First-principles data

HSE06 ΔSCF on r2SCAN geometries run on 4H-silicon carbide, fluorine incorporated on the carbon sublattice, 4H polytype, charge -1, on the C site with 4 Si at 1.88 to 1.90 Å, atom: C with 4 Si at 1.85 to 1.89 Å, 2.6 Å from the defect (remark: such values missed their lab check) finished: C 1s binding energy shift with respect to the corresponding site in the pristine bulk = -0.56 eV, C 1s BE shift referenced to the mean over C sites in the pristine host = -0.54 eV
r2SCAN ΔSCF on r2SCAN+rVV10 geometries run on Mo(110), with half a layer of O in threefold hollows (2×1), C atom (bonded to O and Mo, and to 3 Mo of the surface) of intact adsorbed Mo(CO)6, coverage 0.89 per nm² (remark: not checked against measurements; at best metastable, as a reacted form is lower) finished: C 1s core-level shift (work function of the adsorbate-free surface added) with respect to C bound to O and Mo in gaseous molybdenum hexacarbonyl = -3.84 eV, initial-state part of the C 1s shift (relative to C bonded to O and Mo in gaseous hexacarbonylmolybdenum, after adding the adsorbate-free surface's work function) = -0.16 eV, final-state (screening) part of the C 1s shift (relative to C bonded to O and Mo in gaseous hexacarbonylmolybdenum, after adding the adsorbate-free surface's work function) = -3.68 eV
HSE06 ΔSCF on r2SCAN+rVV10 geometries run on amorphous Al2O3 with 7.2 F per nm², C atom (bonded to H, 2 C and N; one of 2 alike) of intact adsorbed SiH3(NiPr2), coverage 0.90 per nm² (remark: not checked against measurements; one small patch, and a learned potential made the glass; the surface is metastable, as it has a lower form; a bond of the surface opens) finished: core-level C 1s binding-energy shift (relative to C bonded to H, N and 2 C in gaseous SiH3(NiPr2)) = 1.01 eV
RPBE ΔSCF on r2SCAN+rVV10 geometries run on bare Ir(111) surface, C atom (bonded to 2 O and C) of intact adsorbed acetic acid, coverage = 0.98/nm2 (remark: not checked against measurements) finished: binding-energy shift ΔEB of the C 1s level from that of C bound to 2 O and one C in gaseous AcOH after addition of the adsorbate-free surface's work function φ = -2.13 eV
r2SCAN ΔSCF on r2SCAN+rVV10 geometries run on HfO2(-111) (monoclinic, hydroxylated, 2.3 terminal OH nm⁻² + 2.3 bridging OH nm⁻²), C atom (in C7H12HfNO; bonded to H, 2 C and Hf; one of 5 alike) of the adsorbed product of the step O-Hf(C5H5)(NMe2)2* + H2O → O-Hf(C5H5)(NMe2)(OH)* + HNMe2 (earlier: HfCp(NMe2)3 binds at O-H and loses NMe2 as HNMe2), coverage = 0.76/nm2 (remark: not checked against measurements; the product may have lower forms) finished: shift in carbon 1s binding energy from that of carbon bonded to H, 2 C and Hf in gaseous cyclopentadienyltris(dimethylamido)hafnium = -0.01 eV, initial-state part of the C 1s shift (relative to C bonded to H, 2 C and Hf in gaseous HfCp(NMe2)3) = 0.77 eV, final-state (screening) part of the C 1s shift (relative to C bonded to H, 2 C and Hf in gaseous HfCp(NMe2)3) = -0.78 eV
r2SCAN ΔSCF on r2SCAN+rVV10 geometries run on bare NiSi(010), in the setting Pnma, whose b is the shortest axis, C atom (bonded to H, N and 2 C; one of 2 alike) of intact adsorbed SiH3(NiPr2), coverage 0.89 per nm² (remark: not checked against measurements; the thin slab distorts; the surface is metastable, as it has a lower form) finished: core-level C 1s binding-energy shift (relative to C bonded to H, N and 2 C in gaseous SiH3(NiPr2), after adding the adsorbate-free surface's work function) = -0.47 eV, initial-state part of the C 1s shift (relative to C bonded to H, N and 2 C in gaseous SiH3(NiPr2), after adding the adsorbate-free surface's work function) = 1.53 eV, final-state (screening) part of the C 1s shift (relative to C bonded to H, N and 2 C in gaseous SiH3(NiPr2), after adding the adsorbate-free surface's work function) = -2.00 eV
PBEsol ΔSCF on HSE06 geometries run on SiO2 on the {0001} faces of 4H-SiC (structural model 4), C atom (bonded to 3 Si at 1.78 to 1.79 Å; 2.1 Å from the defect's centre; 3.1 Å into the 4H-SiC from the interface at the C face (000-1) of 4H-SiC) at a Si vacancy (charge -3; spin moment 1 μB; 3.9 Å into the 4H-SiC from the interface at the C face (000-1) of 4H-SiC) in a stack (remark: atoms' shifts narrowly missed their lab check; one small model of the interface; the mean of any spin-split line) finished: C 1s core-level shift relative to the mean binding energy inside defect-free 4H-SiC = -2.66 eV
PBEsol ΔSCF on r2SCAN+rVV10 geometries run on bare Si(100), with buckled dimers (p(2×2)), C atom (bonded to H and 2 C, and to Si of the surface; one of 2 alike) of intact adsorbed aniline, coverage 0.85 per nm² (remark: not checked against measurements) finished: core-level C 1s binding-energy shift (relative to C bonded to H and 2 C in gaseous aniline, 1.39 and 1.39 Å from its heavy neighbours) = -0.33 eV